- wurtzite gallium nitride, tin–hydrogen defect pair (Sn_Ga–Hᵢ), charge +1, spin 1/2, about Cs symmetry, nucleus: Ga with 4 N at 1.93 to 1.97 Å, 3.2 Å from the atom with the most spin: HSE06 hybrid DFT (remark: this charge is never the stable one; the isotropic part lacks core polarization) isotropic ⁶⁹Ga hyperfine coupling a -13.4 MHz, axial ⁶⁹Ga hyperfine coupling b (A∥ = a + 2b) -0.68 MHz
- β-Ga2O3 in C2/m, Zn on Ga's site next to Zn on Ga's site, charge -1, spin 1/2, on the Ga site with 4 O at a mean 1.84 Å and the Ga site with 4 O at a mean 1.84 Å, about Cs symmetry, nucleus: Ga with 4 O at 1.83 to 1.87 Å, 3.55 Å from the atom with the most spin, mean of 2 alike: PBEsol on HSE06 geometries (remark: the isotropic part lacks core polarization) isotropic ⁶⁹Ga hyperfine coupling a -5.93 MHz, axial ⁶⁹Ga hyperfine coupling b (A∥ = a + 2b) 0.53 MHz
- zinc-blende gallium arsenide in F4̄3m, No. 216, nitrogen–sulfur defect pair (N_As–S_As), charge 0, spin 1/2, about Cs symmetry, nucleus: Ga with 1 N at 2.08 Å, 2 As at 2.55 Å and 1 S at 2.72 Å, with the most spin: r2SCAN on HSE06 geometries (remark: this charge is never the stable one; probably depends on the cell's size; the isotropic part lacks core polarization; in a test radical the isotropic part was over 25% off the all-electron value) isotropic ⁶⁹Ga hyperfine coupling a 2336 MHz, axial ⁶⁹Ga hyperfine coupling b (A∥ = a + 2b) 18.7 MHz
- theta-aluminum oxide, gallium–nitrogen defect pair (Ga_Al–N_O), charge 0, spin 1/2, on the Al site with 4 O at a mean 1.77 Å and the O site with 3 Al at a mean 1.79 Å, about C1 symmetry, nucleus: Ga with 3 O at 1.82 to 1.86 Å and 1 N at 1.85 Å, part of the defect, 1.85 Å from the atom with the most spin: HSE06 hybrid DFT (remark: the isotropic part lacks core polarization) isotropic ⁶⁹Ga hyperfine coupling a -130 MHz, axial ⁶⁹Ga hyperfine coupling b (A∥ = a + 2b) 3.49 MHz
- IGZO (InGaZnO₄) in P2/m, No. 10, rhodium substituting for gallium (Rh_Ga), Ga and Zn ordered in rows, charge -1, spin 1/2, about Cs symmetry, nucleus: Ga with 5 O at 1.92 to 1.98 Å, 3.1 Å from the atom with the most spin: r2SCAN on HSE06 geometries (remark: the isotropic part lacks core polarization; in a test radical the isotropic part was over 25% off the all-electron value) isotropic ⁶⁹Ga hyperfine coupling a -14.7 MHz, axial ⁶⁹Ga hyperfine coupling b (A∥ = a + 2b) 0.47 MHz
- zinc-blende gallium phosphide in F4̄3m, No. 216, oxygen–vacancy defect pair (O_P–Va_Ga), charge -1, spin 1/2, about C1 symmetry, nucleus: Ga with 4 P at 2.34 to 2.38 Å, 2.34 Å from the atom with the most spin: HSE06 hybrid DFT (remark: the isotropic part lacks core polarization) isotropic ⁶⁹Ga hyperfine coupling a -41.4 MHz, axial ⁶⁹Ga hyperfine coupling b (A∥ = a + 2b) 1.38 MHz
- w-aluminum nitride, gallium–zinc defect pair (Ga_Al–Zn_Al), charge 0, spin 1/2, about Cs symmetry, nucleus: Ga with 4 N at 1.94 to 1.95 Å, part of the defect, 4.9 Å from the atom with the most spin: PBEsol on HSE06 geometries (remark: the isotropic part lacks core polarization) isotropic ⁶⁹Ga hyperfine coupling a -10.6 MHz, axial ⁶⁹Ga hyperfine coupling b (A∥ = a + 2b) 4.14 MHz
- HfZrO4 in Pc, Ga on Hf's site next to La on Zr's site, polar orthorhombic phase, Hf and Zr in alternate (001) planes, charge -1, spin 1/2, about C1 symmetry, nucleus: Ga with 5 O at 1.89 to 2.10 Å, part of the defect, 2.69 Å from the atom with the most spin: HSE06 hybrid DFT (remark: this charge is never the stable one; the isotropic part lacks core polarization) isotropic ⁶⁹Ga hyperfine coupling a -29.1 MHz, axial ⁶⁹Ga hyperfine coupling b (A∥ = a + 2b) 0.26 MHz